Calculated properties

BiGa2P [I-42d], Co in an interstitial position / r2SCAN+rVV10 / relaxation volume of one Co interstitial 12.3 Å³ / M_tot(host cell + one Co atom) − M_tot(host cell) 1.13 Bohr magnetons